DFT results

At the transition-state theory on rev-vdW-DF2//r2SCAN+rVV10 level, trimethylaluminium adsorbed on a full inhibitor layer of (dimethylamino)trimethylsilane (bound by SiMe3(NMe2) + H* → SiC3H9* + C2H7N; 2.8 per nm²), less one molecule per cell, on amorphous SiO2 with 4.1 OH per nm² (1.45 nm² cell) (remark: not checked against measurements; one patch of a glass that a learned potential made; the slab has a lower form; with estimated vibrations) shows an activation energy of non-dissociative desorption at 250 °C (Arrhenius) of 0.73 eV, a base-10 logarithm of the rate constant for desorption of the intact molecule in s⁻¹ at 150 °C of 10.5 and a base-10 logarithm of the rate constant for desorption of the intact molecule in s⁻¹ at 250 °C of 12.1. According to transition-state theory on r2SCAN+rVV10, tetrakis(dimethylamido)hafnium adsorbed on a full inhibitor layer of pyrrole (bound by pyrrole → C4H4N* + ½ H2; 4.0 per nm²) on clean copper (111) surface (1.48 nm² cell) (remark: not checked against measurements; with estimated vibrations) has an activation energy of non-dissociative desorption at 250 °C (Arrhenius) of 0.71 eV, a log10 of the attempt frequency for molecular desorption in s⁻¹ at 250 °C of 19.1, a base-10 logarithm of the rate constant for desorption of the intact molecule in s⁻¹ at 150 °C of 10.6 and a base-10 logarithm of the rate constant for desorption of the intact molecule in s⁻¹ at 250 °C of 12.2. At the transition-state theory on ωB97M-V//r2SCAN+rVV10 level, tetrakis(dimethylamido)hafnium adsorbed on a-Si3N4 with 4.3 F/nm² and 4.3 NH/nm² (1.16 nm² cell) (remark: not checked against measurements; one patch of a glass that a learned potential made; the slab has a lower form) shows an activation energy of non-dissociative desorption at 250 °C (Arrhenius) of 1.38 eV, a base-10 logarithm of the rate constant for desorption of the intact molecule in s⁻¹ at 150 °C of 5.4, a base-10 logarithm of the rate constant for desorption of the intact molecule in s⁻¹ at 250 °C of 8.6, a base-10 logarithm of the rate constant for desorption of the intact molecule in s⁻¹ at 350 °C of 10.7 and a base-10 logarithm of the rate constant for desorption of the intact molecule in s⁻¹ at 450 °C of 12.2. At the transition-state theory on r2SCAN+rVV10 level, tricarbonyl(cycloheptatriene)molybdenum adsorbed on amorphous MoO3 with 4.1 OH/nm² (model of the native oxide on Mo) (1.46 nm² cell) (remark: not checked against measurements; an electron probably moves on adsorption; one patch of a glass that a learned potential made) shows an activation energy of non-dissociative desorption at 250 °C (Arrhenius) of 1.05 eV, a log10 of the attempt frequency for molecular desorption in s⁻¹ at 250 °C of 18.2, a base-10 logarithm of the rate constant for desorption of the intact molecule in s⁻¹ at 150 °C of 5.7, a base-10 logarithm of the rate constant for desorption of the intact molecule in s⁻¹ at 250 °C of 8.1, a base-10 logarithm of the rate constant for desorption of the intact molecule in s⁻¹ at 350 °C of 9.7 and a base-10 logarithm of the rate constant for desorption of the intact molecule in s⁻¹ at 450 °C of 10.9. According to transition-state theory on ωB97M-V//r2SCAN+rVV10, bis(cyclopentadienyl)dimethylhafnium adsorbed on AlN(0001) slab in which three of every four top aluminum atoms carry NH2 and the fourth carries NH3 (1.00 nm² cell) (remark: not checked against measurements; the polar slab has an unscreened field) has an activation energy of non-dissociative desorption at 250 °C (Arrhenius) of 0.69 eV, a base-10 logarithm of the rate constant for desorption of the intact molecule in s⁻¹ at 150 °C of 9.0, a base-10 logarithm of the rate constant for desorption of the intact molecule in s⁻¹ at 250 °C of 10.6, a base-10 logarithm of the rate constant for desorption of the intact molecule in s⁻¹ at 350 °C of 11.6 and a base-10 logarithm of the rate constant for desorption of the intact molecule in s⁻¹ at 450 °C of 12.4. According to transition-state theory on rev-vdW-DF2//r2SCAN+rVV10, (1-ethyl-1,4-cyclohexadiene)(ethylbenzene)ruthenium adsorbed on hydroxylated monoclinic ZrO2(-111) facet bearing 4.5 bridging OH groups per square nanometer (1.33 nm² cell) (remark: not checked against measurements) has an activation energy of non-dissociative desorption at 250 °C (Arrhenius) of 0.78 eV, a base-10 logarithm of the rate constant for desorption of the intact molecule in s⁻¹ at 150 °C of 9.0, a base-10 logarithm of the rate constant for desorption of the intact molecule in s⁻¹ at 250 °C of 10.8, a base-10 logarithm of the rate constant for desorption of the intact molecule in s⁻¹ at 350 °C of 12.0 and a base-10 logarithm of the rate constant for desorption of the intact molecule in s⁻¹ at 450 °C of 12.8. At the transition-state theory on rev-vdW-DF2//r2SCAN+rVV10 level, ZrCl4 adsorbed on clean (100) surface of TiN (1.16 nm² cell) (remark: not checked against measurements) shows an activation energy of non-dissociative desorption at 250 °C (Arrhenius) of 3.27 eV, a base-10 logarithm of the rate constant for desorption of the intact molecule in s⁻¹ at 150 °C of -20.5, a base-10 logarithm of the rate constant for desorption of the intact molecule in s⁻¹ at 250 °C of -13.0, a base-10 logarithm of the rate constant for desorption of the intact molecule in s⁻¹ at 350 °C of -8.0 and a base-10 logarithm of the rate constant for desorption of the intact molecule in s⁻¹ at 450 °C of -4.3. At the transition-state theory on HSE06-D3(BJ)//r2SCAN+rVV10 level, MoCl5 adsorbed on a full inhibitor layer of pyrrole (bound by pyrrole + OH* → C4H4N* + H2O; 2.7 per nm²), less one molecule per cell, on amorphous Al2O3 film surface with an areal OH density of 7.2/nm² (1.11 nm² cell) (remark: not checked against measurements; its electronic state is in doubt; one patch of a glass that a learned potential made; the slab has a lower form; with estimated vibrations) shows an activation energy of non-dissociative desorption at 400 °C (Arrhenius) of 1.79 eV, a base-10 logarithm of the rate constant for desorption of the intact molecule in s⁻¹ at 250 °C of 0.4, a base-10 logarithm of the rate constant for desorption of the intact molecule in s⁻¹ at 400 °C of 4.3 and a base-10 logarithm of the rate constant for desorption of the intact molecule in s⁻¹ at 550 °C of 6.7.